Simulation summary

An In atom (neighbours O at 2.17, 2.19, 2.22, 2.22, 2.35 and 2.54 Å; H at 2.13 Å; nearest metal Zn at 3.09 Å; 2.12 Å from the defect) at an O vacancy with one H 2.3 Å away (charge 0; as H on metal; the missing O was bonded to 1 In and 3 Zn; the metals nearest to the vacant site are Zn at 1.7 Å, Zn at 1.8 Å, Zn at 1.8 Å, In at 2.3 Å and Ga at 3.6 Å) in amorphous multicomponent oxide with In, Ga and Zn cations in a mole ratio of 1:1:4 was studied in LAK on r²SCAN geometries (remark: a learned potential made the glass; it may ionize in a larger cell; this form is never the stable one in HSE06), where its s contribution to the local spin moment in the PAW sphere equals 0.004 electrons, its p-orbital spin population in the atom's PAW sphere equals 0.007 electrons and its spin-up minus spin-down d occupation in the atom's PAW sphere equals 0.003 electrons.
Within PBEsol on HSE06 geometries, Al on Ti's site next to F on O's site in rutile TiO2 (P42/mnm) (charge -1, spin 1/2, about C1 symmetry, nucleus: Ti with 6 O at 1.88 to 2.06 Å, 2.89 Å from the atom with the most spin) (remark: not checked against measurements) is found to have a ⁴⁷Ti QCC of 16.7 MHz.
Sn-doped GaSb (F-43m, 5.5×10²⁰ cm⁻³, 3.12% of Sb sites substituted) (periodically arranged neutral impurities, cell dimensions from r2SCAN+rVV10 for the undoped crystal, no spin-orbit interaction) was studied in TASK on r²SCAN geometries (remark: not checked against measurements), where its band velocity at the Fermi surface normalized to the undoped band's (corrected for the dopant array's band folding) equals 1.01, its spectral weight retained by the unfolded band at E_F equals 93 %, its Sn contribution to the band at the Fermi level equals 4.9 % and its fraction of the band on the replaced host atom prior to doping, at the Fermi surface equals 2.4 %.
Within r²SCAN+rVV10, the reaction C-C + HBr → C-Br + H-C of one molecule with one C-C bond in a-C:H with 36 at.% H (modeled as C96H54) (at one 1.57 Å bond picked as typical, with the attacked C bonded to 1 H and 3 C, and the leaving C to 4 C at angles of 98°, 104° and 121° to the bond, in the product) (remark: the glass is a bond-switching model; the product is barely a minimum) is found to have a net Bader charge of the carbon atom under attack of -0.07 e, a Bader charge of the leaving carbon of 0.03 e, a Bader charge of the bromine from the molecule of -0.20 e and a Bader charge on the transferred H atom of -0.01 e.
Ge on Al's site next to Li on Al's site in wurtzite AlN (P63mc) (charge +1, spin 1, about C1 symmetry) was studied in DD-PBE0 on HSE06 geometries (remark: the ground state is unsure), where its spin population summed over all Al atoms equals 0.00 electrons, its spin population summed over all Ge atoms equals 0.00 electrons, its spin population summed over all Li atoms equals 0.07 electrons and its spin population summed over all N atoms equals 1.92 electrons.
Within rev-vdW-DF2//r²SCAN+rVV10, the etch reaction BaF2(s) + 2 HI(g) → BaI2(g) + 2 HF(g) of bulk BaF2 (Fm-3m) (remark: only r2SCAN+rVV10 has a lab check's verdict) is found to have an overall reaction energy, normalised to the number of atoms removed of 3.27 eV.
Within r2SCAN, the point defect Pb_Mg in tetragonal MgF2 is found to have a Bader charge of the Pb atom in charge state +2 of 2.56 e, a Bader charge of the Pb atom in charge state +1 of 2.05 e, a Bader charge of the Pb atom in charge state 0 of 1.62 e and a Bader charge of the Pb atom in charge state -1 of 0.98 e.
Within r2SCAN, an H atom (neighbours In at 1.87 Å (which has 5 O), In at 2.01 Å (5 O); nearest O at 2.58 and 2.68 Å) at an O vacancy holding one H (charge -1; as H on metal; the missing O was bonded to 3 In; nearest metals In at 1.9 Å, In at 2.0 Å, In at 2.4 Å, In at 3.0 Å and Ga at 3.5 Å) in amorphous multicomponent oxide with In, Ga and Zn cations in a mole ratio of 3:2:1 (remark: such values missed their lab check, which had only other elements; a learned potential made the glass; metals trap two of the electrons, and in HSE06 such forms are almost never as stable as charge +1) is found to have a nuclear quadrupole coupling constant C_Q of ²H of 0.036 MHz and a η (EFG) of 0.81.